Computed values

CaAl2Si2-type BaCd2As2 in P-3m1 was studied in r2SCAN+rVV10, where its bulk modulus K equals 53 GPa. MgCoGe in P4/nmm was studied in GGA-PBEsol, where its bulk modulus K equals 101 GPa.